5-layer stack of BN in Ab Ca Ac Cb Bc stacking, site order: bottom to top, uppercase = anion / DFT-LDA (remark: not checked against measurements) / van der Waals gap between the facing atomic planes of layers 1 and 2 from the bottom: 3.223 Å / van der Waals gap between the facing atomic planes of layers 2 and 3 from the bottom: 3.248 Å / van der Waals gap between the facing atomic planes of layers 3 and 4 from the bottom: 3.229 Å / van der Waals gap between the facing atomic planes of layers 4 and 5 from the bottom: 3.253 Å